Calculated properties

Calculations on the neutral silicon self-interstitial in Ge2Si5 (space group Imm2, orthorhombic) (28-atom host supercell) with HSE06 (remark: doubtful) yield a M_tot per cell of 0.499 μ_B and a largest on-site spin moment of 0.067 μ_B.